monoclinic ordered Na₂AgI₂.₅Cl₀.₅ (C2/m)
functional: hybrid DFT (HSE06)
calculated VBM–CBM gap: 3.26 eV

Ge3Si (Cm)
functional: hybrid DFT (HSE06)
calculated widest gap in the density of states around EF: 1.041 eV
calculated E_gap (HOMO-LUMO): 1.041 eV

orthorhombic SrPdIn(001) (Pnma), 12.7 Å film
functional: DFT (r2SCAN)
calculated VBM–CBM gap: 0.00 eV

SbGaTe3 (P21/m)
functional: MACE-MPA-0 (machine-learned potential)
remark: doubtful: it includes the strain energy of another functional's geometry
formation energy: -0.22 eV atom⁻¹

tetragonal La₅Zn₃ (P4/mmm), aluminum dopant on a zinc site (site 1 of 2), 1 in 12
functional: DFT (PBEsol)
remark: doubtful
energy of substitution: -0.08 eV

trigonal ordered Ga₀.₈₇₅Al₀.₁₂₅Te₀.₁₂₅Se₀.₈₇₅ (P3m1), neutral antisite tellurium on the selenium sublattice (site 7 of 7), 48-atom cell, from the pure elements
functional: r2SCAN+D4
energy of formation: 0.60 eV

cubic Mn₂CoAl (F4̄3m), indium dopant on a cobalt site, 1 in 8
functional: DFT (PBEsol)
remark: doubtful
cell spin magnetic moment: 16 μ_B
maximum local spin moment: 2.511 μ_B

rhombohedral Mn₃Sn₂Se₂ (R3̄m), arsenic dopant on a tin site (12-fold site), 1 in 8
functional: hybrid DFT (HSE06)
cell spin magnetic moment: 39.08 μ_B
maximum local spin moment: 3.518 μ_B